DFT results

r²SCAN predicts that hexagonal ErFe₆Ge₆ [P6/mmm, no. 191] has a states at the Fermi level of 0.40 per eV per atom.
r²SCAN predicts that cubic CoBe₅ [F-43m, no. 216] has a states at the Fermi level of 0.42 per eV per atom.
r²SCAN gives triclinic La₄Pd₇Au [P-1, no. 2] a states at the Fermi level of 0.44 per eV per atom.
r²SCAN predicts that YZn10Ga2 [Fmmm] has a states at the Fermi level of 0.26 per eV per atom.
r²SCAN gives tetragonal Y₂SiSe [I4₁/amd, no. 141] a states at the Fermi level of 0.13 per eV per atom.
r²SCAN predicts that orthorhombic Pd₂Pt₅Si₃ [Cmc2₁, no. 36] has a states at the Fermi level of 0.38 per eV per atom.
r²SCAN predicts that tetragonal Pd₄Ag₃Sb [I4/mmm, no. 139] has a states at the Fermi level of 0.31 per eV per atom.
r²SCAN predicts that orthorhombic Hf₂ZrZnN [Cmcm, no. 63] has a states at the Fermi level of 0.68 per eV per atom.
r²SCAN gives YbPdAl [Pnma] a states at the Fermi level of 0.91 per eV per atom.
r²SCAN predicts that tetragonal ordered SrGa₁.₅Al₂.₅ [P-4m2, no. 115] has a states at the Fermi level of 0.24 per eV per atom.
r²SCAN gives rhombohedral TmCo₁₂B₆ [R-3m, no. 166] a states at the Fermi level of 0.60 per eV per atom.
r²SCAN predicts that orthorhombic Cu₃SeS₂ [Cmcm, no. 63] has a states at the Fermi level of 0.28 per eV per atom.
r²SCAN gives tetragonal Ca₂Ir₃CuSn₄ [P-4m2, no. 115] a states at the Fermi level of 0.56 per eV per atom.
r²SCAN predicts that hexagonal Nb₄GeC₂Sb [P-6m2, no. 187] has a states at the Fermi level of 0.56 per eV per atom.
r²SCAN predicts that Mg4Pt5Al [P4/mmm] has a states at the Fermi level of 0.26 per eV per atom.
r²SCAN gives hexagonal MgCrB₄ [P6/mmm, no. 191] a states at the Fermi level of 0.28 per eV per atom.
r²SCAN gives monoclinic Tb₅S₇ [C2/m, no. 12] a states at the Fermi level of 0.11 per eV per atom.
r²SCAN predicts that Heusler GdAg₂In has a states at the Fermi level of 0.33 per eV per atom.
r²SCAN predicts that FeSi-type PtGa has a states at the Fermi level of 0.21 per eV per atom.
r²SCAN predicts that orthorhombic Ti₆IrAl [Amm2, no. 38] has a states at the Fermi level of 0.52 per eV per atom.
r2SCAN+rVV10 gives monoclinic CaSb₂ [P2₁/m, no. 11] a states at the Fermi level of 0.20 per eV per atom.
r²SCAN predicts that tetragonal La₂NiIr₄P₃ [P-4m2, no. 115] has a states at the Fermi level of 0.36 per eV per atom.
r2SCAN+rVV10 gives tetragonal AgTeSe₂ [P4/mmm, no. 123] a states at the Fermi level of 0.47 per eV per atom.
r²SCAN gives monoclinic ordered Ta₀.₅Nb₂.₅C₂ [C2/m, no. 12] a states at the Fermi level of 0.28 per eV per atom.
r²SCAN predicts that hexagonal Ir₂Al₅ [P6₃/mmc, no. 194] has a states at the Fermi level of 0.083 per eV per atom.
r²SCAN gives cubic Co₂₁Ga₂B₆ [Fm-3m, no. 225] a states at the Fermi level of 0.89 per eV per atom.
r²SCAN predicts that CoIrGe [Pnma] has a states at the Fermi level of 0.49 per eV per atom.
r²SCAN predicts that La5Ag5Zn2 [C2/m] has a states at the Fermi level of 0.85 per eV per atom.
r2SCAN+rVV10 predicts that Ag2InSnTe4 [I-42m] has a states at the Fermi level of 0.36 per eV per atom.
r2SCAN+rVV10 gives Ba2InBiSb [P21/m] a states at the Fermi level of 0.18 per eV per atom.
r2SCAN+rVV10 predicts that monoclinic InSbTe₃ [P2₁/m, no. 11] has a states at the Fermi level of 0.085 per eV per atom.
r²SCAN predicts that LaGe3 [P63/mmc] has a states at the Fermi level of 0.40 per eV per atom.